Computed values

At the HSE06 level, Pt in an interstitial position (Pt_{i}) in a-O66.67Zr33.33 (remark: this method failed its lab check; a learned potential made the glass) shows a std. dev. of the +2/0 charge transition level (above VBM, over sites) of 0.45 eV.